First-principles data

Calculations on a complex of a N-on-O substitution and a N-on-O substitution in hexagonal lanthanum sesquioxide in No. 164 (charge +3, spin 1/2, on the O site with 4 La at a mean 2.39 Å and the O site with 4 La at a mean 2.39 Å, about Ci symmetry, nucleus: La with 6 O at 2.34 to 2.71 Å and 1 N at 2.98 Å, 2.98 Å from the atom with the most spin, mean of 2 alike) with PBEsol on HSE06 geometries (remark: the isotropic part lacks core polarization) yield an isotropic hyperfine constant a_iso of ¹³⁹La of -1.87 MHz and a lanthanum-139 axial hyperfine parameter b (with A∥ = a + 2b) of 0.20 MHz.